First-principles data

magnesium manganese vanadium sulfide (MgMnVS4) [Imm2] / r2SCAN / 1D u_rms(Mg) at 0 K 0.058 Å / 1D u_rms(Mn) at 0 K 0.045 Å / 1D u_rms(V) at 0 K 0.045 Å / 1D u_rms(S) at 0 K 0.053 Å